Calculated properties

With TASK, we obtain for Sn on Ga's site with added H near the interface of amorphous HfO2 on amorphous InGa3Zn2O8 (1.2 Å into the amorphous InGa3Zn2O8 from interface 1) (remark: one site in one model; one charge is only metastable; the glass itself may hold the carrier; includes a wider rearrangement of the stack; its depth differs with its charge; the same calculation in HSE06 missed its lab check) a trap energy ET − EV for the +2/0 transition, with respect to the a-InGa3Zn2O8 valence band of 3.26 eV. With TASK, we obtain for O vacancy with added N near the amorphous Al2O3/amorphous InGa3Zn2O8 interface (in the amorphous Al2O3, 0.4 Å away from interface 2) (remark: one site in one model; the defect moves or rebonds away from this site; includes a wider rearrangement of the stack; an unsure charge correction; the same calculation in HSE06 missed its lab check) a trap energy ET − EV for the +5/+4 transition, with respect to the a-InGa3Zn2O8 valence band of 0.92 eV.